Simulation summary

Formula	Method	Remark	Result
Co$_3$Ir deposited on amorphous ZrO$_2$	r2SCAN with HSE06 band edges	a learned potential made the glass; doubtful	hole barrier 3.35 eV
AgAlS$_2$(101)/monoclinic Ga$_2$O$_3$(100) heterostructure	r2SCAN+rVV10 with HSE06 band edges	-	valence offset (film less substrate) 2.30 eV; conduction offset (film less substrate) 1.32 eV
Mo$_2$GaC(0001)/Th$_3$N$_4$(0001)	r2SCAN+rVV10	this method failed a lab check: work of separation	work of separation 2.97 J/m²
SrTa$_4$O$_{11}$(10-12)/cubic GeTe(110)	r2SCAN+rVV10	-	work of separation 1.10 J/m²; shortest distance across 1.87 Å; interface dipole -0.825 eV